Computed values

tetragonal Na6S2Se in I4/mmm was studied in PET-OMat-S (machine-learned potential), where its Hill shear modulus equals 14.57 GPa, its VRH-averaged elastic modulus E equals 36.37 GPa, its elastic stiffness constant C11 equals 43.04 GPa, its elastic stiffness constant C12 equals 14.43 GPa, its elastic stiffness constant C13 equals 13.83 GPa and its elastic stiffness constant C33 equals 46.17 GPa.
Within r2SCAN, orthorhombic Ge2Si3 in Imma is found to have a Hill shear modulus of 64.36 GPa, a VRH-averaged elastic modulus E of 154.3 GPa, a Poisson's ratio (Voigt–Reuss–Hill average) of 0.198, a Vickers hardness (empirical model) of 9.718 GPa and a vL (polycrystal) of 6.876 km/s.
3C-AlN was studied in r2SCAN, where its Hill shear modulus equals 133.3 GPa, its VRH-averaged elastic modulus E equals 330.7 GPa, its elastic stiffness constant C11 equals 310.2 GPa, its elastic stiffness constant C12 equals 163.4 GPa, its elastic stiffness constant C44 equals 198.6 GPa and its Γ-point frequency of the computational cell's topmost phonon branch equals 729.1 cm-1. Experimentally, AlN (P63mc) has a shear modulus of 130 GPa and a Young's modulus of 340 GPa.
hexagonal Ba2AgAuAs2 in P-6m2 was studied in PET-OMat-S (machine-learned potential), where its Hill shear modulus equals 28.17 GPa, its VRH-averaged elastic modulus E equals 70.83 GPa, its elastic stiffness constant C11 equals 105.3 GPa, its elastic stiffness constant C12 equals 36.69 GPa, its elastic stiffness constant C13 equals 25.96 GPa and its elastic stiffness constant C33 equals 65.14 GPa.
Within PET-OMAD-S (machine-learned potential), tetragonal LaRu2SiAs in I4mm is found to have a Hill shear modulus of 71.85 GPa, a VRH-averaged elastic modulus E of 182.0 GPa, an elastic stiffness constant C11 of 236.8 GPa, an elastic stiffness constant C12 of 125.4 GPa, an elastic stiffness constant C13 of 76.27 GPa and an elastic stiffness constant C33 of 171.1 GPa.
rhombohedral NaLaIn2Cl6 in R3 was studied in PBEsol, where its Hill shear modulus equals 4.71 GPa, its VRH-averaged elastic modulus E equals 12.84 GPa, its elastic stiffness constant C11 equals 27.25 GPa, its elastic stiffness constant C12 equals 19.54 GPa and its elastic stiffness constant C13 equals 11.59 GPa.
monoclinic BaSO3 in P21/m was studied in PET-OMAD-S (machine-learned potential), where its Hill shear modulus equals 26.78 GPa, its VRH-averaged elastic modulus E equals 68.28 GPa, its Poisson's ratio (Voigt–Reuss–Hill average) equals 0.275, its vL (polycrystal) equals 4.383 km/s, its polycrystalline transverse sound velocity equals 2.441 km/s and its ΘD (elastic) equals 320.7 K.
tetragonal CaRuCoSi2 in I-4m2 was studied in MACE-MPA-0 (machine-learned potential), where its Hill shear modulus equals 60.89 GPa, its VRH-averaged elastic modulus E equals 153.3 GPa, its elastic stiffness constant C11 equals 184.7 GPa, its elastic stiffness constant C12 equals 80.09 GPa, its elastic stiffness constant C13 equals 68.65 GPa and its elastic stiffness constant C33 equals 154.7 GPa.
Within SevenNet-0 (machine-learned potential), Ba2ZrNbO6 in Fm-3m is found to have a Hill shear modulus of 73.24 GPa, a VRH-averaged elastic modulus E of 188.8 GPa, an elastic stiffness constant C11 of 272.7 GPa, an elastic stiffness constant C12 of 86.94 GPa, an elastic stiffness constant C44 of 62.44 GPa and a Poisson's ratio (Voigt–Reuss–Hill average) of 0.289.
Within PET-OMat-S+D3(BJ) (machine-learned potential), trigonal CsGeP in P3m1 is found to have a Hill shear modulus of 20.33 GPa, a VRH-averaged elastic modulus E of 50.43 GPa, an elastic stiffness constant C11 of 62.09 GPa, an elastic stiffness constant C12 of 15.40 GPa, an elastic stiffness constant C13 of 18.62 GPa and an elastic stiffness constant C33 of 62.01 GPa.
Within PET-OMAD-S (machine-learned potential), Sr2CuGa3 in Pmm2 is found to have a Hill shear modulus of 20.09 GPa, a VRH-averaged elastic modulus E of 52.08 GPa, a Poisson's ratio (Voigt–Reuss–Hill average) of 0.296, a vL (polycrystal) of 3.685 km/s, a polycrystalline transverse sound velocity of 1.982 km/s and a ΘD (elastic) of 227.6 K.
trigonal BaCa2As2 in P-3m1 was studied in r2SCAN, where its Hill shear modulus equals 22.72 GPa, its VRH-averaged elastic modulus E equals 57.03 GPa, its elastic stiffness constant C11 equals 69.13 GPa, its elastic stiffness constant C12 equals 30.18 GPa and its elastic stiffness constant C13 equals 25.16 GPa.